Calculated properties

| compound | space group | theory | result | measured |
|---|---|---|---|---|
| CdZnInOF5 | Cmmm | G0W0 from r2SCAN | onset energy of fast electron-initiated impact ionization (G0W0) 13.9 eV; hole energy at the onset of rapid impact ionization from G₀W₀ 12.4 eV; G_0W_0 lifetime τe at E − E_CBM = 15 eV 6.36 fs; calculated G0W0 quasiparticle gap used in the ionisation rate calculation 4.19 eV | - |
| Hf2(CN2)N2 | P-3m1 | G0W0 from r2SCAN | onset energy of fast electron-initiated impact ionization (G0W0) 7.2 eV; calculated G0W0 quasiparticle gap used in the ionisation rate calculation 3.76 eV; G_0W_0 lifetime τe at E − E_CBM = 15 eV 0.74 fs | - |
| Cd2Hf2(CN2)3N2 | R-3m | G0W0 from r2SCAN | onset energy of fast electron-initiated impact ionization (G0W0) 7.6 eV; calculated G0W0 quasiparticle gap used in the ionisation rate calculation 3.90 eV; hole energy at the onset of rapid impact ionization from G₀W₀ 8.7 eV; G_0W_0 lifetime τe at E − E_CBM = 15 eV 0.84 fs | - |
| LiGaO2 (lithium gallate) | Pmc21 | G0W0 from r2SCAN | onset energy of fast electron-initiated impact ionization (G0W0) 13.5 eV; calculated G0W0 quasiparticle gap used in the ionisation rate calculation 6.03 eV; G_0W_0 lifetime τe at E − E_CBM = 15 eV 5.15 fs | LiGaO2 (orthorhombic, Pna21): band gap = 5.6 eV |
| Rb2TiTe5 | I4/mcm | G0W0 from r2SCAN | onset energy of fast electron-initiated impact ionization (G0W0) 3.6 eV; hole energy at the onset of rapid impact ionization from G₀W₀ 2.6 eV; G_0W_0 lifetime τe at E − E_CBM = 15 eV 0.43 fs; calculated G0W0 quasiparticle gap used in the ionisation rate calculation 1.35 eV | - |